Compound & Case & Theory & Remark & ⁶⁷Zn quadrupolar coupling constant C_Q [MHz] & EFG asymmetry parameter η \\
\hline
a-InGaZnO$_{4}$ cooled at a rate of 3 × 10¹² K/s & Zn atom (bonded to 4 O; 2.68 Å from the defect) at an O vacancy (charge +2; the missing O was bonded to 3 In and 1 Zn; nearest metals In at 2.2 Å, In at 2.3 Å, In at 2.6 Å, Zn at 2.7 Å and Ga at 3.1 Å) & DFT (r2SCAN) & such values missed their lab check; a learned potential made the glass & -18.7 & 0.88 \\